First-principles data

crystal; case; method; remark; result
interstitial hydrogen in amorphous tin zinc oxide (Sn:Zn = 2:1); mean across sites, EF at CBM, reservoir ½H2; r²SCAN; "a learned potential made the glass; not checked against measurements"; "charged-state formation energy (q = +1) -1.10 eV; energy of formation at charge -1, taking only the hydride form for charge -1 1.60 eV"
gas-phase ligand exchange between SiH2ClCH2CH3 and Zn(C2H5)2 to form SiH2(CH2CH3)2 and Zn(C2H5)Cl; -; transition-state theory with Eckart tunneling on ωB97M-V//ωB97X-D3(BJ); not checked against measurements; "log₁₀ of the rate coefficient in cm³ molecule⁻¹ s⁻¹ at 100 °C in the high-pressure limit -29.3; log₁₀ of the rate coefficient in cm³ molecule⁻¹ s⁻¹ at 200 °C in the high-pressure limit -26.5; log₁₀ of the rate coefficient in cm³ molecule⁻¹ s⁻¹ at 300 °C in the high-pressure limit -24.6; log₁₀ of the rate coefficient in cm³ molecule⁻¹ s⁻¹ at 400 °C in the high-pressure limit -23.3"
amorphous HfO2 with 6.7 OH per 100 Å², then with 1.7 OH per 100 Å² replaced by Cl; recoil ejection of Cl from the surface, Cl recoil perpendicular to and away from the surface, site 2.32 Å below the outermost atom, 2 Cl–Hf surface bonds, cell area 1.19 nm², 0 K; PBEsol on r²SCAN geometries; "not checked against measurements; a learned potential made the glass"; rigid dissociation energy for loss of neutral Cl (no atoms relaxed) 5.87 eV
non-crystalline In-Zn oxide of metal composition In:Zn = 1:5; metal atom (of those within 4 Å) whose 1s level changes most at an O vacancy (charge +2); LAK ΔSCF on r²SCAN geometries; "not checked against measurements; a learned potential made the glass; without the cell's charged background, about 0.2 eV higher per unit of positive charge; some sites aren't minima in HSE06; some sites include a lasting rearrangement of the glass"; "Zn 2p XPS binding-energy shift from the element's average in the defect-free film (mean over 24 Zn-occupied sites) 0.63 eV; Zn 2p binding energy minus its mean value in the defect-free film (minimum over 24 Zn sites) -0.08 eV; Zn 2p core-level binding energy shift relative to the Zn average in the defect-free film (maximum over 24 sites where the atom is Zn) 1.12 eV; Zn 2p BE shift vs. the defect-free film's Zn mean (average of the 16 sites with 3 O as bonded neighbors) 0.79 eV; Zn 2p BE shift vs. the defect-free film's Zn mean (average of the 8 sites with 4 O as bonded neighbors) 0.32 eV"
4H-SiC; Ga–B defect pair (GaSi–BC), 4H polytype, 0 charge state, at the C site with 4 Si neighbors at 1.89 Å and the Si site with 4 C neighbors at 1.89–1.90 Å; r²SCAN; such values missed their lab check; "carbon 1s initial-state chemical shift in binding energy, referenced to the perfect lattice and averaged over the 2 atoms in the lower-valued of 2 distinct sets lying 2.5 Å from the centre of the defect -0.07 eV; initial-state C 1s core-level shift (CLS, binding-energy scale) from pristine bulk for one atom in the shell 2.5 Å from the defect center, higher in value of the shell's 2 site classes 0.03 eV; carbon 1s initial-state chemical shift in binding energy, referenced to the perfect lattice and averaged over the 2 atoms in the lower-valued of 2 distinct sets lying 3.9 Å from the centre of the defect 0.17 eV; initial-state C 1s core-level shift (CLS, binding-energy scale) from pristine bulk for one atom in the shell 3.9 Å from the defect center, higher in value of the shell's 2 site classes 0.32 eV; ΔEB(C 1s) w.r.t. perfect bulk (initial-state approx., 1 atom, 5.5 Å from defect center) 0.13 eV"
an O vacancy near the interface of amorphous La2O3 on amorphous HfO2; 5.7 Å into the amorphous La2O3 from interface 1, at a site bonded to 4 La; HISS; "one site in one model; a metastable level in HSE06; the glass itself may hold the carrier; the defect moves or rebonds away from this site; not converged with the cell's size; a lower structure may be missing; the same calculation in HSE06 missed its lab check"; +2/0 CTL referenced to the VBM of amorphous La2O3 4.68 eV
Ga2O3 (amorphous); one Kr atom, at one cell's bottleneck, in a ring of 6 Ga and 6 O atoms, centred 1.69 Å from the nearest atom of the undisturbed glass, closest contact Kr to O 2.55 Å, at the transition state; r²SCAN+rVV10; "a learned potential made the glass; bonds of the glass change"; "krypton partial charge from Bader analysis 0.01 e; largest single-atom displacement of the glass network 1.20 Å; energy cost of deforming the glass 2.92 eV; residual E_strain (gas removed) 0.56 eV"
non-crystalline In-Zn oxide of metal composition In:Zn = 5:1; "O atom (bonded to 2 In and 2 Zn; to 1 In and 2 Zn without the defect; 3.96 Å from the defect) at an O vacancy holding one H (charge +1; as H on metal; the missing O was bonded to 4 In; nearest metals In at 2.0 Å, In at 2.3 Å, In at 2.5 Å, In at 2.9 Å and Zn at 3.4 Å)"; HSE06 on r²SCAN geometries; "such values missed their lab check; a learned potential made the glass"; electric quadrupole coupling constant C_Q of the O-17 nucleus -1.59 MHz
the reaction CH2N* → HCN* + H* on Al/Ru-terminated RuAl(110); -; r²SCAN+rVV10//rev-vdW-DF2; "not checked against measurements; the slab's lower magnetic state isn't used"; ΔEr (each adsorbed species calculated separately) -0.47 eV
amorphous multicomponent oxide with In, Ga and Zn cations in a mole ratio of 2:3:1; "Ga atom (bonded to 4 O; 2.31 Å from the defect) at an O vacancy with one H 5.5 Å away (charge +1; as H on metal; the missing O was bonded to 1 In and 2 Ga; the metals nearest to the vacant site are Ga at 1.8 Å, Ga at 2.1 Å, In at 2.3 Å, Ga at 2.8 Å and Ga at 3.3 Å)"; r²SCAN; "such values missed their lab check; a learned potential made the glass"; "gallium-71 quadrupolar coupling C_Q 13.7 MHz; electric-field-gradient (EFG) asymmetry η 0.58"
a single Mn adatom on Ru(0001) under 1.5% of biaxial tension; -; r²SCAN+rVV10; -; "shortest distance to an Ru atom at the transition state of the lowest-barrier hop 2.49 Å; hTS of the easiest hop (zero at the clean surface's outermost atom) 2.01 Å; Bader charge at the saddle point for the most favorable hop 0.58 e; absolute Hirshfeld spin moment of the adatom at the saddle point of the easiest hop 4.55 μ_B"
*RhCl3 → *RhCl2 + *Cl on Rh(111) predosed with oxygen to 9.9 atoms nm⁻²; periodic surface cell of 1.01 square nanometres; harmonic transition-state theory on RPBE//rev-vdW-DF2; "the layer rearranges into a higher form than its reference, and a lower one may exist; the search may have missed a lower arrangement of the layer"; "log10(k1/s⁻¹), forward step, T = 200 °C 6.4; log10(k1/s⁻¹), forward step, T = 300 °C 7.6; log10(k1/s⁻¹), forward step, T = 400 °C 8.4; log₁₀(k_−1/s⁻¹), reverse step, per site with θ = 1 for each reacting adsorbate, T = 300 °C 11.9; log10 of the reactive sticking coefficient at 300 °C, neglecting site blocking by the layer -7.5"